{"compound": "gamma-copper(I) bromide", "method": "BLYP", "remark": "of the electrons alone, at long wavelengths", "refraction index": 2.49, "optical anisotropy Δn": 0.000, "lab value": "refractive index = 2.102 (at 632.8 nm)"}
{"compound": "CaV2O6 (calcium metavanadate)", "space_group": "C2/m", "method": "r²SCAN+D3", "remark": "of the electrons alone, at long wavelengths", "refraction index": 1.97, "optical anisotropy Δn": 0.243}
{"compound": "kotoite-type nickel orthoborate", "method": "HSEsol", "remark": "of the electrons alone, at long wavelengths", "refraction index": 1.92, "optical anisotropy Δn": 0.0573}
{"compound": "magnesite (magnesium carbonate)", "method": "PBE0", "remark": "of the electrons alone, at long wavelengths", "refraction index": 1.61, "optical anisotropy Δn": 0.170, "lab value": "refractive index = 1.634 (calcite type, geometric mean of ordinary (twice) and extraordinary indices), size of the birefringence = 0.191 (magnesite, at 589 nm)"}
{"compound": "BiTaO4 (bismuth tantalate)", "space_group": "Pnna", "method": "DFT (r2SCAN)", "remark": "of the electrons alone, at long wavelengths", "refraction index": 2.31, "optical anisotropy Δn": 0.0633}
{"compound": "phenacite (beryllium silicate)", "method": "hybrid DFT (HSE06)", "remark": "of the electrons alone, at long wavelengths", "refraction index": 1.65, "optical anisotropy Δn": 0.0156, "lab value": "refractive index = 1.654 (phenacite, at 589 nm, single listed index), size of the birefringence = 0.016 (phenakite, single crystal, at 589 nm)"}
{"compound": "rhombohedral lithium niobate", "space_group": "R3c", "system": "r²SCAN-relaxed geometry", "method": "r²SCAN with independent particles and HSE06's gap, at long wavelengths", "refraction index": 2.17, "optical anisotropy Δn": 0.0972, "lab value": "refractive index = 2.2 (at 1550 nm), size of the birefringence = 0.09 (single crystal, at 589 nm)"}
{"compound": "BiSbTeSe2", "space_group": "R3m", "method": "BLYP", "remark": "it relaxed far from the starting structure; of the electrons alone, at long wavelengths", "refraction index": 3.33, "optical anisotropy Δn": 2.31}
{"compound": "B3 aluminum arsenide", "method": "r²SCANh", "remark": "of the electrons alone, at long wavelengths", "refraction index": 2.81, "optical anisotropy Δn": 0.000, "lab value": "refractive index = 2.97 (300 K)"}
{"compound": "aragonite calcium carbonate", "method": "BLYP", "remark": "of the electrons alone, at long wavelengths", "refraction index": 1.67, "optical anisotropy Δn": 0.171, "lab value": "refractive index = 1.63 (aragonite, at 589 nm, average over directions), size of the birefringence = 0.156 (aragonite, at 589 nm)"}
{"compound": "orthorhombic cesium lead bromide", "method": "revPBE+D3", "remark": "of the electrons alone, at long wavelengths", "refraction index": 2.06, "optical anisotropy Δn": 0.0335}
{"compound": "InBr (indium(I) bromide)", "space_group": "Cmcm", "method": "PBE0", "remark": "of the electrons alone, at long wavelengths", "refraction index": 2.45, "optical anisotropy Δn": 0.181}